First-principles data

Q: What does DD-PBE0 on HSE06 geometries give for Ga on Si's site next to interstitial H in alpha-quartz SiO2 in P3221 (charge -1, spin 1/2, about C1 symmetry) (remark: this charge is never the stable one)?
A: The N↑ − N↓ summed over all Ga atoms is 0.57 electrons, the N↑ − N↓ summed over all H atoms is 0.00 electrons, the N↑ − N↓ summed over all O atoms is 0.41 electrons and the N↑ − N↓ summed over all Si atoms is 0.01 electrons.

Q: What does DD-PBE0 on HSE06 geometries give for interstitial H in zinc-blende GaP in F-43m (charge 0, spin 1/2, about C3v symmetry) (remark: this charge is never the stable one)?
A: The N↑ − N↓ summed over all Ga atoms is 0.46 electrons, the N↑ − N↓ summed over all H atoms is 0.19 electrons and the N↑ − N↓ summed over all P atoms is 0.35 electrons.

Task: estimate the PBEsol on HSE06 geometries result for the Va_Zn–Va_Zn complex in indium gallium zinc oxide InGaZnO4 in #10 (Ga and Zn ordered in rows, charge -1, spin 1/2, about C1 symmetry).
Answer: N↑ − N↓ summed over all Ga atoms 0.00 electrons, N↑ − N↓ summed over all In atoms 0.01 electrons, N↑ − N↓ summed over all O atoms 0.99 electrons and N↑ − N↓ summed over all Zn atoms 0.00 electrons

Q: What does PBEsol on HSE06 geometries give for the P_N–H_i complex in wurtzite GaN (charge 0, spin 1/2, about Cs symmetry) (remark: this charge is never the stable one)?
A: The N↑ − N↓ summed over all Ga atoms is 0.27 electrons, the N↑ − N↓ summed over all H atoms is 0.32 electrons, the N↑ − N↓ summed over all N atoms is 0.25 electrons and the N↑ − N↓ summed over all P atoms is 0.15 electrons.

Q: What does r2SCAN on HSE06 geometries give for interstitial N in beta-Ga2O3 in C2/m (charge 0, spin 1/2, about C1 symmetry)?
A: The N↑ − N↓ summed over all Ga atoms is 0.02 electrons, the N↑ − N↓ summed over all N atoms is 0.66 electrons and the N↑ − N↓ summed over all O atoms is 0.32 electrons.

Q: What does DD-PBE0 on HSE06 geometries give for the Ga_Si–Ga_Si complex in diamond cubic Si (charge -1, spin 1/2, about D3d symmetry)?
A: The N↑ − N↓ summed over all Ga atoms is 0.46 electrons and the N↑ − N↓ summed over all Si atoms is 0.55 electrons.

Task: estimate the DD-PBE0 on HSE06 geometries result for Ga on Zn's site next to a vacancy of Zn in wurtzite ZnO in P63mc (charge 0, spin 1/2, about C1 symmetry).
Answer: N↑ − N↓ summed over all Ga atoms 0.00 electrons, N↑ − N↓ summed over all O atoms 0.98 electrons and N↑ − N↓ summed over all Zn atoms 0.02 electrons